harmonic transition-state theory on RPBE//rev-vdW-DF2 gives the surface step RhCl(CO)₂* + Al* → Rh(CO)₂* + AlCl* on an Rh(111) slab carrying 11.9 preadsorbed Al atoms per nm² (slab cell with a surface area of 1.01 nm²) (remark: a bond is so stretched that an adsorbate may be little more than its pieces; an adsorbed state may be short-lived; it may split as it lands; the surface itself rearranges; the layer rearranges into a higher form than its reference, and a lower one may exist; the search may have missed a lower arrangement of the layer; the barrier may be too low, as DFT didn't follow the whole path; no saddle, as the path falls straight to the products; may be too fast, as any rise to the separated fragments isn't counted) a log10 of the forward rate constant in s⁻¹ (200 °C, per site at unit coverages) of 11.9, a log10 of the forward rate constant in s⁻¹ (300 °C, per site at unit coverages) of 11.9 and a log10 of the forward rate constant in s⁻¹ (400 °C, per site at unit coverages) of 12.0.
DFT-HSE06 predicts that a Ga dangling bond (backed by three N) with added Cl near the interface of Si3N4 on the polar faces of Al0.25Ga0.75N (0.6 Å into the Al0.25Ga0.75N from interface 1, the metal face, (0001), of Al0.25Ga0.75N against Si3N4) (remark: one site in one model; the defect moves or rebonds away from this site; the site was built around H, so may be tight; a lower structure may be missing; the passivant also bonds to other atoms; not checked against measurements) has a binding energy (positive if bound) relative to a free Cl atom (Fermi level at the CBM of Al0.25Ga0.75N) of 2.17 eV.
PBEsol at r2SCAN's lattice gives the Si-vacancy pair (Si_{As}–Va_{As}) in zincblende gallium(III) arsenide (charge +2, Cs symmetry, local vibrational mode: the 2nd highest of 3) a harmonic wavenumber (64-site cell, one k-point) of 393 cm-1.
DFT-HSE06 gives the Zr-Zr pair (Zr_{Si}–Zr_{Si}) in α-quartz silicon dioxide [P3₂21] (charge +1, spin 1/2, about C1 symmetry, nucleus: Zr with 6 O at 1.90 to 2.83 Å, part of the defect, 2.17 Å from the atom with the most spin) (remark: the isotropic part is numerically unsure by about 3 MHz; the isotropic part lacks core polarization) an isotropic ⁹¹Zr hyperfine coupling a of 19.1 MHz.
G₀W₀@r2SCAN + r2SCAN relaxation energies gives an Ag interstitial defect in monoclinic ordered Sc₀.₁₂₅Al₀.₈₇₅N [Cm] (chemically ordered alloy) (remark: a lower state may be missing; not converged with the cell's size; less sure for a partly filled d or f shell; the host's gap may be too narrow; not checked against measurements) a transition level above valence band (+1/-1) of 4.82 eV.
PBEsol on HSE06 geometries predicts that the W-vacancy pair (W_{In}–Va_{Zn}) in monoclinic InGaZnO₄ (indium gallium zinc oxide) [P2/m] (Ga and Zn ordered in rows, charge 0, spin 1/2, on the In site with 6 O at a mean 2.19 Å, about C1 symmetry, nucleus: O with 1 Ga at 1.92 Å, 2 In at 2.16 to 2.19 Å and 1 W at 2.60 Å, 2.6 Å from the atom with the most spin) (remark: sensitive to the k-mesh) has a quadrupole coupling eQVzz/h of ¹⁷O of -1.63 MHz and a net spin on the atom (in its Voronoi cell) of 0.011 electrons.
G0W0@ωB97X-D3(BJ)//ωB97X-D3(BJ) predicts that gaseous TaCl3(OMe) (name: trichloro(methoxo)tantalum) (remark: not checked against measurements) has a binding energy of occupied level 7 (counted from the highest, with levels of like energy grouped) of 12.4 eV, a binding energy of occupied level 8 (counted from the highest, with levels of like energy grouped) of 12.6 eV, a binding energy of occupied level 9 (counted from the highest, with levels of like energy grouped) of 12.8 eV, a binding energy of occupied level 10 (counted from the highest, with levels of like energy grouped) of 13.0 eV, a binding energy of occupied level 11 (counted from the highest, with levels of like energy grouped) of 13.3 eV and a binding energy of occupied level 12 (counted from the highest, with levels of like energy grouped) of 13.9 eV.
PBEsol ΔSCF on r2SCAN geometries predicts that the Ge-Si pair (Ge_{Al}–Si_{Al}) in wurtzite aluminium nitride (charge 0, atom: N with 3 Al at 1.87 to 1.88 Å and 1 Ge at 2.02 Å, 2.0 Å from the defect) (remark: such values missed their lab check) has a core-level N 1s binding-energy shift (relative to the perfect crystal) of -0.14 eV.
r2SCAN + T-matrix predicts that a Zn interstitial defect in periclase (magnesia) (uncharged) (remark: not checked against measurements) has a lowest resonant phonon-scattering frequency (sharp or broad, from the scattering phase shifts) of 3.0 THz.
RPBE//rev-vdW-DF2 predicts that SiHCl2 adsorbed on Si-terminated CoSi2(111) precovered with 0.7 iPr-dad per nm² (1.49 nm² cell, iPr-dad: 1,4-diisopropyl-1,4-diazabutadiene) (remark: the same calculation in rev-vdW-DF2 missed its lab check on clean surfaces; the clean surface's cell may differ in width) has a change in adsorption energy from the clean surface (positive if weaker) of -0.12 eV.
LC-ωPBE-D3(BJ)/SMD//B3LYP-D4 with no outer waters gives the aqueous conversion of [TaO(C2H3O2)2(OH)2(H2O)]⁻ (distorted octahedral, singlet, ligand bound by 2 carboxyl O) to [TaO(C2H3O2)2(OH)2]⁻ (pentagonal bipyramidal, singlet, ligand bound by 4 carboxyl O) (balanced by liquid water; ligand, in any protonation state: acetate) (remark: not checked against measurements) a standard Gibbs energy change at 25 °C of 1.5 kJ/mol.
harmonic transition-state theory on rev-vdW-DF2 predicts that the reaction Ir(EtCp)(chd)* → Ir(cyclo[CH2CHCHCHCHCH])(EtCp)* + H* on Ir(100) (chd: 1,3-cyclohexadiene) (remark: this method missed its lab check on barriers) has a log10 of the reaction probability per collision from the gas (300 °C) of 0.0.